DFT results

According to OFR2, Au2Ag4Sn3 (P-1, triclinic) (remark: doubtful: it includes the strain energy of another functional's geometry) has a formation energy per atom of -0.01 eV atom⁻¹.